First-principles data

GeC [P3m1], -4.5% (0001) biaxial strain, out-of-plane dimension fixed; DFT (r2SCAN); strain-induced change in total energy 87.51 meV/atom; mean biaxial stress (tension positive) -28.97 GPa
spinel MnIn$_2$O$_4$, biaxial ε$_∥$ = +0.75%, (001) plane; DFT (PBE); maximum atom-resolved spin moment 4.001 μB; strain-induced change in total energy 0.778 meV/atom; mean biaxial stress (tension positive) 1.243 GPa